Simulation summary

Task: estimate the HSE06 on r²SCAN geometries result for an O atom (bonded to 1 In, 1 Ga and 1 Zn; 3.86 Å from the defect) at interstitial H (charge -1; as a hydroxyl; nearest metals Ga at 2.3 Å, Zn at 2.4 Å, In at 2.6 Å, Zn at 2.9 Å and In at 3.0 Å) in amorphous InGaZnO4 with a low mass density of 4.75 g cm⁻³ (remark: such values missed their lab check; a learned potential made the glass; metals trap two of the electrons, and in HSE06 such forms are almost never as stable as charge +1).
Answer: C_Q(¹⁷O) 4.94 MHz

Q: What does HSE06 on r²SCAN geometries give for an O atom (bonded to 4 Zn; 3.55 Å from the defect) at interstitial H (charge +1; as a hydroxyl; nearest metals Zn at 2.3 Å, Zn at 2.4 Å, Zn at 2.5 Å, Zn at 2.6 Å and Zn at 2.7 Å) in amorphous indium zinc oxide with an atomic In:Zn ratio of 1:3 (remark: such values missed their lab check; a learned potential made the glass)?
A: The C_Q(¹⁷O) is 2.23 MHz.

Q: What does DFT-r2SCAN give for an O atom (bonded to 4 In at 2.17 to 2.26 Å) in amorphous 2:1:1 indium-gallium-zinc oxide (defect-free, quenched sample 3) (remark: such values missed their lab check; a learned potential made the glass)?
A: The C_Q(¹⁷O) is 2.61 MHz and the EFG tensor asymmetry is 0.69.

Q: What does LAK on r²SCAN geometries give for an O atom (bonded to 3 In and 1 Zn; 3.67 Å from the defect) at an O vacancy (charge +2; the missing O was bonded to 1 In, 1 Ga and 1 Zn; nearest metals Zn at 2.0 Å, Ga at 2.5 Å, In at 2.5 Å, Zn at 3.2 Å and Ga at 3.6 Å) in amorphous 4:2:3 indium-gallium-zinc oxide (remark: such values missed their lab check; a learned potential made the glass)?
A: The C_Q(¹⁷O) is 1.29 MHz.

Q: What does DFT-r2SCAN give for an O atom (bonded to 1 In and 3 Zn; 3.02 Å from the defect) at an O vacancy holding one H (charge +1; as H on metal; the missing O was bonded to 2 In and 2 Zn; nearest metals Zn at 1.9 Å, In at 2.1 Å, In at 2.5 Å, Zn at 3.0 Å and Ga at 3.4 Å) in amorphous 1:1:2 indium-gallium-zinc oxide (remark: such values missed their lab check; a learned potential made the glass; the sign means little, as η is near 1)?
A: The C_Q(¹⁷O) is 1.17 MHz and the EFG tensor asymmetry is 0.92.

Q: What does DFT-r2SCAN give for an O atom (bonded to 2 In and 1 Ga at 1.82 to 2.13 Å) in amorphous indium gallium oxide with an atomic In:Ga ratio of 3:1 (defect-free, quenched sample 3) (remark: such values missed their lab check; a learned potential made the glass)?
A: The C_Q(¹⁷O) is -3.21 MHz and the EFG tensor asymmetry is 0.88.